crystal  space group  system  functional  electronic permittivity, as AMSET was given it
InTlSeS  R3m  temperature: 300, bands: hse06, carriers: electrons, doping: 19  perturbation theory (r²SCAN)  9.9
ZnTeO<sub>4</sub>  P2/c  -  perturbation theory (r²SCAN)  4.3
OsMo2Te4  P-1  temperature: 600, bands: hse06, carriers: holes, doping: 19  perturbation theory (r²SCAN)  17.8
AgZn2InTe4  I-42m  temperature: 900, bands: hse06, carriers: electrons, doping: 19  perturbation theory (r²SCAN)  8.7
CaTl<sub>2</sub>S<sub>2</sub>  R-3m  temperature: 900, bands: hse06, carriers: holes, doping: 19  perturbation theory (r²SCAN)  6.7
NaSrHgBi  P4/nmm  -  perturbation theory (r²SCAN)  22.6
BiSb<sub>3</sub>Te<sub>6</sub>  R-3m  temperature: 600, bands: hse06, carriers: holes, doping: 19  perturbation theory (r²SCAN)  33.2
ScZnCuTl<sub>2</sub>Te<sub>4</sub>  R3m  temperature: 600, bands: hse06, carriers: holes, doping: 19  perturbation theory (r²SCAN)  10.4
copper tantalum telluride  P-43m  temperature: 900, bands: hse06, carriers: electrons, doping: 19  perturbation theory (r²SCAN)  8.9
GaInTe<sub>2</sub>  R3m  temperature: 600, bands: hse06, carriers: electrons, doping: 19  perturbation theory (r²SCAN)  8.7
Mg<sub>3</sub>As<sub>2</sub>Te<sub>2</sub>Se<sub>4</sub>  R-3m  temperature: 600, bands: hse06, carriers: electrons, doping: 19  perturbation theory (r²SCAN)  13.3
Ga<sub>3</sub>Te<sub>2</sub>Se  Cmcm  temperature: 900, bands: hse06, carriers: electrons, doping: 19  perturbation theory (r²SCAN)  7.9
Cu2AuTaTe4  P-42m  temperature: 600, bands: hse06, carriers: electrons, doping: 19  perturbation theory (r²SCAN)  8.8
BiCuSr<sub>2</sub>  Fm-3m  temperature: 300, bands: hse06, carriers: electrons, doping: 19  perturbation theory (r²SCAN)  31.7
stishovite (SiO2)  P42/mnm  temperature: 300, bands: hse06, carriers: electrons, doping: 19  perturbation theory (r²SCAN)  3.3
Rh<sub>3</sub>InS<sub>6</sub>  I4<sub>1</sub>/amd  temperature: 900, bands: hse06, carriers: holes, doping: 19  perturbation theory (r²SCAN)  12.6
ZnCdO<sub>2</sub>  P3m1  -  perturbation theory (r²SCAN)  6.0
ZnInSbTe  Pca21  temperature: 600, bands: hse06, carriers: holes, doping: 19  perturbation theory (r²SCAN)  10.4
Cu<sub>2</sub>BaO<sub>2</sub>  I4<sub>1</sub>/amd  temperature: 300, bands: hse06, carriers: holes, doping: 19  perturbation theory (r²SCAN+U)  5.0
olivine-type Mg<sub>2</sub>GeSe<sub>4</sub>  -  -  perturbation theory (r²SCAN)  6.0
CuHgZnGaTe4  I-4  temperature: 900, bands: hse06, carriers: holes, doping: 19  perturbation theory (r²SCAN)  11.4
Y2Sc2Te3Se2S2  P2/m  -  perturbation theory (r²SCAN)  8.1
PdZnO<sub>2</sub>  P4<sub>2</sub>/mmc  temperature: 900, bands: hse06, carriers: electrons, doping: 19  perturbation theory (r²SCAN)  6.4
Pb<sub>4</sub>SrSe<sub>5</sub>  I4/mmm  temperature: 600, bands: hse06, carriers: electrons, doping: 19  perturbation theory (r²SCAN)  13.7
AgBaSb  P6<sub>3</sub>/mmc  temperature: 900, bands: hse06, carriers: holes, doping: 19  perturbation theory (r²SCAN)  12.5
CdSb<sub>2</sub>Te<sub>4</sub>  R-3m  temperature: 600, bands: hse06, carriers: holes, doping: 19  perturbation theory (r²SCAN)  26.6
TaCu3Po4  P-43m  temperature: 900, bands: hse06, carriers: electrons, doping: 19  perturbation theory (r²SCAN)  9.9
α-germanium telluride  R3m  temperature: 300, bands: hse06, carriers: electrons, doping: 19  perturbation theory (r²SCAN)  36.9
AlInAuAgTe<sub>4</sub>  I-4  temperature: 300, bands: hse06, carriers: electrons, doping: 19  perturbation theory (r²SCAN)  10.4
Pb<sub>4</sub>CaSe<sub>5</sub>  I4/m  temperature: 600, bands: hse06, carriers: electrons, doping: 19  perturbation theory (r²SCAN)  13.2
Sn<sub>2</sub>SeS  Pmc2<sub>1</sub>  temperature: 900, bands: hse06, carriers: electrons, doping: 19  perturbation theory (r²SCAN)  13.9
half-Heusler BiNiSc  F-43m  temperature: 300, bands: hse06, carriers: holes, doping: 19  perturbation theory (r²SCAN)  19.6